Simulation summary

Q: What does r2SCAN give for a neutral missing germanium atom (VGe) in tetragonal W2Mo2GeSi7 (#99) (48-atom supercell, referenced to the pure elements)?
A: The defect formation enthalpy ΔHf is 1.9 eV.

Q: What does r2SCAN give for a neutral missing nitrogen atom (VN) (site 6 of 6) in monoclinic Sn3Ge2SiN8 (#8) (28-atom supercell, referenced to the pure elements)?
A: The defect formation enthalpy ΔHf is 1.8 eV.

Q: What does HSE06 give for a neutral O vacancy (site 1 of 4) in BaCaSn2O6 (Pmn21) (40-atom cell, from the pure elements)?
A: The defect formation enthalpy ΔHf is 4.3 eV.

Q: What does HSE06 give for neutral copper at an interstitial site (Cu_i) in orthorhombic GeO2 (#46) (supercell of 36 atoms, under germanium-rich conditions) (remark: doubtful: it includes the strain energy of another functional's geometry)?
A: The defect formation enthalpy ΔHf is 2.7 eV.